First-principles data

Task: estimate the DFT (r2SCAN) result for the (100) surface of CaRhSb2 (P4/nmm) (8.6 Å film).
Answer: E_surf 0.62 J/m2

Q: What does DFT (r2SCAN) give for Ca₂GeO₆Ti (I4/m, No. 87)?
A: The cell volume per atom is 10.8 Å³/atom.